Simulation summary

Within MACE-MPA-0 (machine-learned potential), monoclinic Ge1 Si2 Sn1 (No. 8) (-2.4% axial strain in the [100] direction) is found to have an energy relative to the unstrained structure of 3.632 meV atom⁻¹ and a uniaxial normal stress (compression negative) of -1.970 GPa.
ferberite (iron tungstate) (No. 13) (treated as non-magnetic) was studied in GGA-PBEsol (remark: doubtful: it includes the strain energy of another functional's geometry), where its energy relative to the ferromagnetically initialized state equals 511.5 meV per Fe atom.
alpha-hafnium (at a pressure of 1.5 GPa) was studied in GGA-PBEsol, where its basal-plane resistivity scaling figure of merit (ρ0λ) equals 15.03 10⁻¹⁶ Ω m² and its ρλ figure of merit for c-axis transport equals 11.16 10⁻¹⁶ Ω m².
Within CHGNet 0.3.0 (machine-learned potential), trigonal C5 Si3 (No. 156) (at a pressure of 2 GPa) is found to have a V/N of 8.9 Å^3/atom.
rhombohedral Mg6 O12 Se1 W1 (No. 148) was studied in r²SCAN, where its V/N equals 10.5 Å^3/atom.
trigonal Mo1 N2 W1 (No. 164) was studied in GGA-PBE, where its a equals 2.856 Å, its c equals 5.754 Å, its crystal density equals 12.57 g/cm^3, its mean distance to the closest neighbouring atom equals 2.186 Å, its shortest W nearest-neighbour distance equals 2.183 Å and its maximum first-shell W–neighbour separation r_max equals 2.183 Å.
A sheet of GeO was studied in revPBE, where its computed direct band gap equals 2.976 eV.
Within GGA-PBEsol, HfSnO4 (Cmmm) (-2.25% biaxial strain in the (001) plane) is found to have an energy relative to the unstrained structure of 14.48 meV atom⁻¹ and an average in-plane normal stress (+ tensile, − compressive) of -8.242 GPa.
Within GGA-PBEsol, YNbO4 (Cmmm) (at 1.5 GPa) is found to have an a of 6.872 Å, a b-axis length of 7.057 Å, a c of 3.209 Å, a crystal density of 5.246 g/cm^3 and a mean distance to the closest neighbouring atom of 2.013 Å. Measurements on YNbO4 (β-fergusonite, C2/c) at ambient pressure find a density of 5.57 g/cm³ (calculated from cell).
rhombohedral Eu1 Mn1 O2 (No. 166) was studied in r²SCAN+rVV10 (remark: not the ground state; doubtful), where its D(E) averaged from about 0.2 eV below to about 0.2 eV above EF equals 0.606 states/eV per atom and its spin polarization around the Fermi energy equals 65.69 %.
Ca3Zr3Sn2C2 (P-4m2) was studied in AM05, where its computed band-gap energy equals 0.00 eV.
tetragonal Mg1 O2 Zn1 (No. 115) (at a pressure of 4 GPa) was studied in r²SCAN, where its computed band-gap energy equals 2.62 eV. As measured, Mg0.5Zn0.5O (alloy) has a band gap of 4.5 eV (film, metastable solid solution).
Within PET-MAD-S 1.6 (machine-learned potential), orthorhombic As1 Nb1 P1 Ta1 (No. 44) ((001) plane strained biaxially by +2%) is found to have an energy relative to the unstrained structure of 12.63 meV atom⁻¹ and an average in-plane normal stress (+ tensile, − compressive) of 6.057 GPa.
ScGaO3 (C2/m) was studied in SevenNet-l3i5 (machine-learned potential), where its frequency of the lowest Γ-point optical mode (negative values denote imaginary frequencies) equals 90.94 cm^-1.
Within rev-vdW-DF2, PbZnS2 (R-3m) (-1.5% biaxial strain in the (0001) plane) is found to have an a of 3.866 Å, a c of 46.65 Å, a crystal density of 5.555 g/cm^3, a mean distance to the closest neighbouring atom of 2.493 Å, a shortest Pb nearest-neighbour distance of 2.678 Å and a maximum first-shell Pb–neighbour separation r_max of 2.678 Å.
orthorhombic Nb1 O8 Ti3 (No. 21) (shear strain of +1.5% between the [100] and [010] directions) was studied in GGA-PBE, where its highest spin moment of any atom equals 0.161 μB, its energy relative to the unstrained structure equals 0.354 meV atom⁻¹ and its shear stress σs equals 0.618 GPa.